Simulation summary

At the DFT (LDA) level, Sc-substituted wurtzite GaN (8.33% cation-site substitution) ((0001) film, +1% epitaxial strain, one Ga₄₄Sc₄N₄₈ SQS supercell, single-domain state) (remark: not checked against measurements) shows a piezoelectric constant e33 of 1.19 C/m², a piezoelectric constant e31 of -0.41 C/m², a piezoelectric constant e15 of -0.26 C/m² and a piezoelectric constant e31,f of a clamped film of -0.79 C/m².

According to r²SCAN+rVV10, Cd-substituted wurtzite ZnO (25% cation-site substitution) ((0001) film, +3% epitaxial strain, one Zn₃₆Cd₁₂O₄₈ SQS supercell, single-domain state) (remark: not checked against measurements) has a piezoelectric constant e33 of 2.03 C/m², a piezoelectric constant e31 of -0.48 C/m², a piezoelectric constant e15 of -0.41 C/m² and a piezoelectric constant e31,f of a clamped film of -2.14 C/m².

According to DFT-r2SCAN, wurtzite AlN with Ga on 16.7% of the cation sites (stress-free, one quasi-random Al40Ga8N48 cell, single domain) (remark: not checked against measurements) has a piezoelectric constant e33 of 1.29 C/m², a piezoelectric constant e31 of -0.54 C/m², a piezoelectric constant e15 of -0.31 C/m² and a piezoelectric constant e31,f of a clamped film of -0.88 C/m².

At the DFT-r2SCAN level, polar orthorhombic ZrO₂ (space group 29) with cation-site Ga at 6.25% and compensating O vacancies on 1.56% of the O sublattice (zero external stress, one Zr₃₀Ga₂O₆₃ SQS supercell, one domain, index 1 for the long axis and 3 for the polar axis, pointing along P relative to fluorite) (remark: not checked against measurements) shows a piezoelectric constant e33 of -1.14 C/m², a piezoelectric constant e31 of -1.57 C/m², a piezoelectric constant e32 of -1.96 C/m², a piezoelectric constant e15 of -0.25 C/m² and a piezoelectric constant e24 of 1.01 C/m².

According to r²SCAN+rVV10, polar orthorhombic (Pca21) ZrO2 with uncompensated vacancies on 1.56% of the O sites ((111) film at +2% biaxial strain, Zr32O63 cell, single domain, axis 1 the long one and 3 along the polarization as counted from fluorite) (remark: not checked against measurements) has a piezoelectric constant e33 of -1.80 C/m², a piezoelectric constant e31 of -2.39 C/m², a piezoelectric constant e32 of -2.11 C/m², a piezoelectric constant e15 of -0.37 C/m² and a piezoelectric constant e24 of 0.75 C/m².

According to DFT-r2SCAN, Gd-substituted wurtzite GaN (16.7% cation-site substitution) ((0001) film, 0% epitaxial strain, one Ga₄₀Gd₈N₄₈ SQS supercell, single-domain state) (remark: not checked against measurements) has a piezoelectric constant e33 of 1.14 C/m², a piezoelectric constant e31 of -0.52 C/m², a piezoelectric constant e15 of -0.33 C/m² and a piezoelectric constant e31,f of a clamped film of -0.96 C/m².

According to r²SCAN+rVV10, polar orthorhombic (Pca21) ZrO2 with Al on 3.12% of the cation sites and F on 1.56% of the anion sites (stress-free, one quasi-random Zr31AlO63F cell, single domain, axis 1 the long one and 3 along the polarization as counted from fluorite) (remark: not checked against measurements) has a piezoelectric constant e33 of -1.65 C/m², a piezoelectric constant e31 of -1.89 C/m², a piezoelectric constant e32 of -1.96 C/m², a piezoelectric constant e15 of -0.32 C/m² and a piezoelectric constant e24 of 0.71 C/m².

At the r²SCAN+rVV10 level, wurtzite-structure GaN containing 6.25 at.% magnesium and 2.08 at.% molybdenum relative to total cations (fully relaxed, single Ga₄₄Mg₃MoN₄₈ SQS, single domain) (remark: not checked against measurements) shows a piezoelectric constant e33 of 0.86 C/m², a piezoelectric constant e31 of -0.45 C/m², a piezoelectric constant e15 of -0.29 C/m² and a piezoelectric constant e31,f of a clamped film of -0.68 C/m².

At the DFT-r2SCAN level, polar orthorhombic ZrO₂ (space group 29) with cation-site Sr at 6.25% and compensating O vacancies on 3.12% of the O sublattice ((001) thin film under 0% epitaxial strain, equal biaxial, one Zr₃₀Sr₂O₆₂ SQS supercell, single-domain, Cartesian 1 along the longest lattice vector of the polar cell, 3 along +P with fluorite as the zero of polarization) (remark: not checked against measurements) shows a piezoelectric constant e33 of -1.38 C/m², a piezoelectric constant e31 of -1.45 C/m², a piezoelectric constant e32 of -2.10 C/m², a piezoelectric constant e15 of -0.41 C/m² and a piezoelectric constant e24 of 0.56 C/m².

At the DFT-PBEsol level, wurtzite-structure AlN containing 8.33 at.% zinc and 8.33 at.% silicon relative to total cations ((0001) film, -1% epitaxial strain, one Al₄₀Zn₄Si₄N₄₈ SQS supercell, single-domain state) (remark: not checked against measurements) shows a piezoelectric constant e33 of 1.29 C/m², a piezoelectric constant e31 of -0.68 C/m², a piezoelectric constant e15 of -0.41 C/m² and a piezoelectric constant e31,f of a clamped film of -1.05 C/m².

According to DFT-r2SCAN, polar orthorhombic ZrO₂ (space group 29) with cation-site Ba at 3.12% and compensating O vacancies on 1.56% of the O sublattice ((111) thin film under -3% epitaxial strain, equal biaxial, one Zr₃₁BaO₆₃ SQS supercell, single-domain, Cartesian 1 along the longest lattice vector of the polar cell, 3 along +P with fluorite as the zero of polarization) (remark: not checked against measurements) has a piezoelectric constant e33 of -2.60 C/m², a piezoelectric constant e31 of -1.42 C/m², a piezoelectric constant e32 of -2.64 C/m², a piezoelectric constant e15 of -0.17 C/m² and a piezoelectric constant e24 of 0.75 C/m².

At the DFT-PBEsol level, Lu-substituted wurtzite AlN (8.33% cation-site substitution) ((0001) film, +3% epitaxial strain, one Al₄₄Lu₄N₄₈ SQS supercell, single-domain state) (remark: not checked against measurements) shows a piezoelectric constant e33 of 2.55 C/m², a piezoelectric constant e31 of -0.56 C/m², a piezoelectric constant e15 of -0.13 C/m² and a piezoelectric constant e31,f of a clamped film of -1.81 C/m².

According to DFT-PBEsol, Nd-substituted wurtzite AlN (33.3% cation-site substitution) (fully relaxed, single Al₃₂Nd₁₆N₄₈ SQS, single domain) (remark: not checked against measurements) has a piezoelectric constant e33 of 1.63 C/m², a piezoelectric constant e31 of -0.84 C/m², a piezoelectric constant e15 of -0.62 C/m² and a piezoelectric constant e31,f of a clamped film of -1.63 C/m².

According to r²SCAN+rVV10, polar orthorhombic (Pca21) Hf0.5Zr0.5O2 with Gd on 3.12% of the cation sites, Sc on 3.12% of the cation sites and compensating vacancies on 1.56% of the O sites (stress-free, one quasi-random Hf15Zr15GdScO63 cell, single domain, axis 1 the long one and 3 along the polarization as counted from fluorite) (remark: not checked against measurements) has a piezoelectric constant e33 of -1.47 C/m², a piezoelectric constant e31 of -1.26 C/m², a piezoelectric constant e32 of -1.68 C/m², a piezoelectric constant e15 of -0.16 C/m² and a piezoelectric constant e24 of 0.64 C/m².

At the DFT-PBEsol level, Ce-alloyed polar Pca2₁ HfO₂ with Ce on 6.25% of cation sites ((111) thin film under -2% epitaxial strain, equal biaxial, one Hf₃₀Ce₂O₆₄ SQS supercell, single-domain, Cartesian 1 along the longest lattice vector of the polar cell, 3 along +P with fluorite as the zero of polarization) (remark: not checked against measurements) shows a piezoelectric constant e33 of -1.71 C/m², a piezoelectric constant e31 of -1.17 C/m², a piezoelectric constant e32 of -1.46 C/m², a piezoelectric constant e15 of -0.09 C/m² and a piezoelectric constant e24 of 0.75 C/m².

According to r²SCAN+rVV10, Ca-substituted wurtzite ZnO (8.33% cation-site substitution) (fully relaxed, single Zn₄₄Ca₄O₄₈ SQS, single domain) (remark: not checked against measurements) has a piezoelectric constant e33 of 1.50 C/m², a piezoelectric constant e31 of -0.66 C/m², a piezoelectric constant e15 of -0.50 C/m² and a piezoelectric constant e31,f of a clamped film of -1.60 C/m².

According to DFT (LDA), 6.25 cat% Y-doped polar orthorhombic HfO₂ (Pca21) with charge-compensating vacancies on 1.56% of the oxygen sites and dopants sequentially filling neighboring cation layers perpendicular to the c axis (σ = 0, Hf₃₀Y₂O₆₃ simulation cell, monodomain, direction 1 = longest axis, direction 3 = +P defined from the fluorite structure) (remark: not checked against measurements) has a piezoelectric constant e33 of -1.45 C/m², a piezoelectric constant e31 of -1.06 C/m², a piezoelectric constant e32 of -1.40 C/m², a piezoelectric constant e15 of -0.09 C/m² and a piezoelectric constant e24 of 0.69 C/m².

At the r²SCAN+rVV10 level, wurtzite-structure AlN containing 16.7 at.% zinc and 16.7 at.% zirconium relative to total cations ((0001) film, -2% epitaxial strain, one Al₃₂Zn₈Zr₈N₄₈ SQS supercell, single-domain state) (remark: not checked against measurements) shows a piezoelectric constant e33 of 1.59 C/m², a piezoelectric constant e31 of -0.77 C/m², a piezoelectric constant e15 of -0.50 C/m² and a piezoelectric constant e31,f of a clamped film of -1.42 C/m².

At the DFT-HSE06 level, Sc-substituted wurtzite GaN (66.7% cation-site substitution) (fully relaxed, single Sc₃₂Ga₁₆N₄₈ SQS, single domain) (remark: not checked against measurements) shows a piezoelectric constant e33 of 5.07 C/m², a piezoelectric constant e31 of -0.83 C/m², a piezoelectric constant e15 of -0.03 C/m² and a piezoelectric constant e31,f of a clamped film of -4.99 C/m².

According to r²SCAN+rVV10, Sc-substituted wurtzite AlN (4.17% cation-site substitution) (fully relaxed, single Al₄₆Sc₂N₄₈ SQS, single domain) has a piezoelectric constant e33 of 1.60 C/m², a piezoelectric constant e31 of -0.62 C/m², a piezoelectric constant e15 of -0.31 C/m² and a piezoelectric constant e31,f of a clamped film of -1.12 C/m².

According to DFT-PBEsol, polar orthorhombic ZrO₂ (space group 29) with cation-site Cr at 18.8% and compensating O vacancies on 4.69% of the O sublattice (zero external stress, one Zr₂₆Cr₆O₆₁ SQS supercell, one domain, index 1 for the long axis and 3 for the polar axis, pointing along P relative to fluorite) (remark: not checked against measurements) has a piezoelectric constant e33 of -1.53 C/m², a piezoelectric constant e31 of -0.27 C/m², a piezoelectric constant e32 of -0.74 C/m², a piezoelectric constant e15 of -0.20 C/m² and a piezoelectric constant e24 of 0.54 C/m².

According to DFT-PBEsol, Dy-substituted wurtzite AlN (16.7% cation-site substitution) (fully relaxed, single Al₄₀Dy₈N₄₈ SQS, single domain) (remark: not checked against measurements) has a piezoelectric constant e33 of 1.81 C/m², a piezoelectric constant e31 of -0.74 C/m², a piezoelectric constant e15 of -0.39 C/m² and a piezoelectric constant e31,f of a clamped film of -1.52 C/m².

According to DFT-r2SCAN, Lu-substituted wurtzite AlN (33.3% cation-site substitution) ((0001) film, +3% epitaxial strain, one Al₃₂Lu₁₆N₄₈ SQS supercell, single-domain state) (remark: not checked against measurements) has a piezoelectric constant e33 of 2.85 C/m², a piezoelectric constant e31 of -0.63 C/m², a piezoelectric constant e15 of -0.10 C/m² and a piezoelectric constant e31,f of a clamped film of -2.44 C/m².

According to DFT (LDA), wurtzite GaN with silicon substituted on 18.8% of cation sites and a compensating cation-vacancy concentration of 6.25% of cation sites (fully relaxed, single Ga₃₆Si₉N₄₈ SQS, single domain) (remark: not checked against measurements) has a piezoelectric constant e33 of 0.86 C/m², a piezoelectric constant e31 of -0.46 C/m², a piezoelectric constant e15 of -0.32 C/m² and a piezoelectric constant e31,f of a clamped film of -0.67 C/m².